DFT results

DFT (PBEsol) run on (010)-oriented Au6Ag5Ge surface in C2/m, film thickness 4.3 Å finished: workfunction = 4.71 eV